With PET-OMat-S (machine-learned potential), we obtain for Mg2Rh4Si3SnY2 (Cm) an E_form of -0.81 eV/atom.